According to DFT-HSE06, the (V_O + S) complex near the SiO2/4H-SiC interface, polar faces (0.9 Å into the amorphous SiO2 from interface 1, the Si face, (0001), of 4H-SiC against SiO2) (remark: one site in one model; its rebonding leaves an atom further out short of a bond; not checked against measurements) has an energy released on binding a free S atom, with the defect in charge state +2 both before and after of 2.15 eV.